With rev-vdW-DF2, we obtain for La2CuZn (Pmm2) a density of electronic states g(E) within roughly 0.2 eV on either side of the Fermi level of 0.771 states/eV per atom and a mean Fermi velocity ⟨vF⟩ of 3.633 10⁵ m/s.
With DFT-PBEsol, we obtain for Ti3Pt3Sn2Si (P3m1) (remark: without LO-TO splitting) a highest optical phonon frequency at Γ of 319 cm^-1.